{"compound": "baddeleyite-type hafnium dioxide", "system": "Ru_Hf, spin state with total moment 3 μB for defect charge +1 and 2 μB for defect charge 0", "method": "HISS", "remark": "the host also self-traps holes; such barriers missed their lab check, and real ones can be far lower", "hole capture barrier E_b (classical, CCD, initial charge state q = 0) [eV]": 0.44, "ΔE_b for h⁺ capture (Marcus), initial charge state 0 [eV]": 0.36}